Computed values

Formula & Case & Theory & Remark & Result \\
\hline
parallel bilayer of SnSe2 on HfSe2 midway between AbC AbC and AbC BcA stacking & sites lettered from the bottom, anions in capitals, strained to a common lattice & RPA@PBEsol on r²SCAN+rVV10 geometries & not checked against measurements; sensitive to the layer spacing, which this method didn't relax & relative energy with respect to AbC AbC stacking 25.08 meV per unit cell \\
parallel-stacked PtSe$_2$ (top)/ZrS$_2$ (bottom) bilayer in the AbC BcA configuration & sites lettered from the bottom, anions in capitals, strained to a common lattice & HSE06-D3(BJ) on r²SCAN+rVV10 geometries & not checked against measurements; sensitive to the layer spacing, which this method didn't relax & relative energy with respect to AbC AbC stacking 32.83 meV per unit cell \\
parallel bilayer of SnS2 on ZrS2 with its upper layer shifted 1/6 of the cell's long diagonal from AbC CaB stacking & sites lettered from the bottom, anions in capitals, strained to a common lattice, AbC AbC is at 1/3 & r²SCAN+rVV10 & not checked against measurements & relative energy with respect to AbC AbC stacking 47.63 meV per unit cell; interlayer distance between facing atomic planes 3.386 Å; dipole potential step (upper vacuum relative to lower vacuum) 71.7 mV \\
parallel bilayer of ZrSe2 in AbC CaB stacking & sites lettered from the bottom, anions in capitals & rev-vdW-DF2 & not checked against measurements; sensitive to the choice of valence shells & relative energy with respect to AbC AbC stacking 92.25 meV per unit cell; interlayer distance between facing atomic planes 3.566 Å \\
a parallel bilayer of HfS2 in AbC BcA stacking & sites lettered from the bottom, anions in capitals & HSE06-D3(BJ) on r²SCAN+rVV10 geometries & not checked against measurements; sensitive to the layer spacing, which this method didn't relax & relative energy with respect to AbC AbC stacking 30.28 meV per unit cell \\
parallel bilayer of PtSe2 on HfSe2 midway between AbC AbC and AbC BcA stacking & sites lettered from the bottom, anions in capitals, strained to a common lattice & optB86b-vdW & not checked against measurements; sensitive to the choice of valence shells & relative energy with respect to AbC AbC stacking 34.24 meV per unit cell; interlayer distance between facing atomic planes 3.136 Å \\
parallel-stacked SnS$_2$ (top)/HfS$_2$ (bottom) bilayer in the AbC BcA configuration & sites lettered from the bottom, anions in capitals, strained to a common lattice & LDA & not checked against measurements & relative energy with respect to AbC AbC stacking 22.01 meV per unit cell; interlayer distance between facing atomic planes 2.931 Å; dipole potential step (upper vacuum relative to lower vacuum) -94.0 mV; interlayer shear mode frequency in the rigid-layer approximation 12.9 cm⁻¹; interlayer breathing mode of rigid layers 32.5 cm⁻¹ \\
parallel bilayer of SnSe2 on ZrSe2 midway between AbC AbC and AbC BcA stacking & sites lettered from the bottom, anions in capitals, strained to a common lattice & r²SCAN+rVV10 & not checked against measurements & relative energy with respect to AbC AbC stacking 22.99 meV per unit cell; interlayer distance between facing atomic planes 3.243 Å; dipole potential step (upper vacuum relative to lower vacuum) -1.3 mV \\
parallel bilayer of PtS2 with its upper layer shifted 5/6 of the cell's long diagonal from AbC CaB stacking & sites lettered from the bottom, anions in capitals, AbC AbC is at 1/3 & r²SCAN+rVV10 & not checked against measurements & relative energy with respect to AbC AbC stacking 70.48 meV per unit cell; interlayer distance between facing atomic planes 3.421 Å \\
parallel bilayer of PtSe2 on SnS2 with its upper layer shifted 5/12 of the cell's long diagonal from AbC CaB stacking & sites lettered from the bottom, anions in capitals, strained to a common lattice, AbC AbC is at 1/3 & r²SCAN+rVV10 & not checked against measurements & relative energy with respect to AbC AbC stacking 9.97 meV per unit cell; interlayer distance between facing atomic planes 3.119 Å; dipole potential step (upper vacuum relative to lower vacuum) -58.8 mV \\
a parallel bilayer of PtSe2 on HfS2 with its upper layer shifted 5/6 of the cell's long diagonal from AbC CaB stacking & sites lettered from the bottom, anions in capitals, strained to a common lattice, AbC AbC is at 1/3 & r²SCAN+rVV10 & not checked against measurements & relative energy with respect to AbC AbC stacking 51.15 meV per unit cell; interlayer distance between facing atomic planes 3.462 Å; dipole potential step (upper vacuum relative to lower vacuum) 50.3 mV \\